{"formula": "t-Hf₀.₅Zr₀.₅O₂ (110) slab in vacuum (P42/nmc, 2 cation layers)", "case": "indexed on a 3.6 × 3.6 × 5.2 Å cell, Hf and Zr in alternate planes, with 2 H2O taken up on each face per 26 Å² cell", "xc": "LDA on r2SCAN+rVV10 geometries", "remark": "not checked against measurements", "relative energy (references: bulk monoclinic P21/c and free H₂O, 0 K) [meV per cation]": -433.7, "polymorph energy of the bulk from which the slab was cut, measured from the monoclinic (P21/c) bulk [meV per cation]": 84.7}
{"formula": "a free-standing (001) film of 8 cation layers cut from monoclinic (P21/c) ZrO2", "case": "with 2 H2O taken up on each face per 27 Å² cell", "xc": "r2SCAN on r2SCAN+rVV10 geometries", "remark": "not checked against measurements", "relative energy (references: bulk monoclinic P21/c and free H₂O, 0 K) [meV per cation]": -19.7}
{"formula": "a free-standing (001) film of 6 cation layers cut from monoclinic (P21/c) HfO2", "case": "with 2 H2O taken up on each face per 26 Å² cell", "xc": "LDA on r2SCAN+rVV10 geometries", "remark": "not checked against measurements", "relative energy (references: bulk monoclinic P21/c and free H₂O, 0 K) [meV per cation]": -111.5}